compound; system; theory; remark; Ea along the proposed path (from the adsorbed reactant) [eV]
IrH(PF3)4(a) → IrH(PF3)3(a) + PF3(a) on Ir(111) precovered with 5.6 × 10¹⁴ CO/cm²; A = 1.61 nm²; RPBE//rev-vdW-DF2; "an adsorbed state may be short-lived; no saddle was found on the path; the reactant is unbound in this method, so this means little"; 2.81
reaction Ti(CH3)Cl3* → Ti(CH3)Cl2* + Cl* on Al-terminated γ-TiAl(110) precovered with 6.6 C2H5 per nm²; A = 1.37 nm²; optB88-vdW//rev-vdW-DF2; "the same calculation in rev-vdW-DF2 missed its lab check on clean surfaces' barriers; the surface itself rearranges; an adsorbed state may be short-lived; the barrier may be far too high, as the path may not begin at the reactant's lowest pose; the layer rearranges into a higher form than its reference, and a lower one may exist; may include a further rebuilding of the surface; the barrier may be far too high, as the top wasn't joined to the reactant; no saddle, as the path falls straight to the products"; 1.83
decomposition of Al(C2H5)3* to Al(C2H5)2* + C2H5* on CH2CHCH2-covered Al/Rh-terminated RhAl(110) at 3.0 CH2CHCH2/nm²; A = 1.01 nm²; RPBE//rev-vdW-DF2; "it may split as it lands; the barrier may be too high, as the path starts above the reactants' lowest state; no saddle was found on the path; the reactant is unbound in this method, so this means little"; 0.70
the reaction CH3C* → CH3* + C* on Si/Ti-terminated Ti5Si3(0001); -; rev-vdW-DF2; "this method missed its lab check; the program warned about an electronic state; the barrier may be far too high, as the top wasn't joined to the reactant; no saddle, as the path falls straight to the products"; 0.88
the reaction Al(CH3)2Cl2* → Al(CH3)2Cl* + Cl* on Al/Ru-terminated RuAl(110); -; optB88-vdW//rev-vdW-DF2; "the same calculation in rev-vdW-DF2 missed its lab check; a bond is so stretched that an adsorbate may be little more than its pieces; no saddle was found on the path; further bonds break past the saddle; the top lies below the separated reactants or products"; -0.08
the reaction AlCl3* → AlCl2* + Cl* on Al/Co-terminated CoAl(110) precovered with 17.6 Co per nm²; 0.91 nm² cell; optB88-vdW//rev-vdW-DF2; "the same calculation in rev-vdW-DF2 missed its lab check on clean surfaces' barriers; an adsorbed state may be short-lived; it may split as it lands; no saddle was found on the path; further bonds break past the saddle"; 0.20